According to r2SCAN+rVV10, CaMg2Bi2 (P-3m1, No. 164) has a crystallographic density Dx of 5.66 g/cm3, an energy above the lowest-energy combination of other phases of -93 meV atom⁻¹ and an E_coh of 2.89 eV atom⁻¹. Measurements on CaMg2Bi2 (P-3m1) find a density of 5.8 g/cm³ (Al2CaSi2 type, direct density measurement).

According to r2SCAN+rVV10, averaged at 300 K, Sb2SeS2 (R3m, No. 160) has a ⟨mh*⟩ of 0.48 mₑ.

According to DFT (r2SCAN), Hf3TcNi2Sb3 (P3m1, No. 156) has a crystallographic density Dx of 10.49 g/cm3, an E_coh of 5.26 eV atom⁻¹ and a N(EF) of 0.239 per eV per atom.

At the HSE06+D3 level, Li3(NH2)2Br (C2) shows a calculated bandgap energy of 5.38 eV.

At the DFT (r2SCAN) level, Na2PtH2 (Fdd2) shows a magnetic moment per atom of 0.00 μB per atom.

According to phonons alone in PBEsol, at 300 K, Ti2GeC MAX phase (P6_3/mmc, No. 194) has an electron mean free path λ (300 K) of 8.7 nm.

According to hybrid DFT (HSE06), GaSnSbO6 (P312, No. 149) has a calculated bandgap energy of 3.07 eV.

At the DFT (r2SCAN) level, LiOsPt2 (P-6m2, No. 187) shows an average volume per atom of 14.3 Å^3/atom.